1. tetragonal V5Ru4Co in P4/mmm: PBEsol+DMFT largest long-lived d-shell local moment in the paramagnetic state 0.860 Bohr magnetons, max. instantaneous d moment 1.929 Bohr magnetons, mass enhancement factor 1.748
2. Co2C in Pnnm: PBEsol+DMFT largest long-lived d-shell local moment in the paramagnetic state 0.216 Bohr magnetons, max. instantaneous d moment 1.452 Bohr magnetons, mass enhancement factor 1.505
3. monoclinic NiOF3 in C2/m, -0.8% [010] uniaxial strain: PBEsol+DMFT largest long-lived d-shell local moment in the paramagnetic state 1.863 Bohr magnetons, max. instantaneous d moment 1.897 Bohr magnetons
4. hexagonal vanadium(IV) sulfide in P63mc: PBEsol+DMFT largest long-lived d-shell local moment in the paramagnetic state 0.374 Bohr magnetons, max. instantaneous d moment 1.820 Bohr magnetons, mass enhancement factor 1.374
5. rhombohedral Fe2InTaO6 in R3: PBEsol+DMFT largest long-lived d-shell local moment in the paramagnetic state 3.848 Bohr magnetons, max. instantaneous d moment 3.870 Bohr magnetons
6. trigonal V2AgTe4 in P3m1: PBEsol+DMFT largest long-lived d-shell local moment in the paramagnetic state 1.071 Bohr magnetons, max. instantaneous d moment 2.216 Bohr magnetons, mass enhancement factor 2.322
7. rhombohedral Hg2RhAl3 in R-3m, at p = 10 GPa: PBEsol+DMFT largest long-lived d-shell local moment in the paramagnetic state 0.007 Bohr magnetons, max. instantaneous d moment 1.030 Bohr magnetons, mass enhancement factor 1.020
8. monoclinic Mn3Fe3PdNi in C2/m: PBEsol+DMFT largest long-lived d-shell local moment in the paramagnetic state 3.319 Bohr magnetons, max. instantaneous d moment 3.530 Bohr magnetons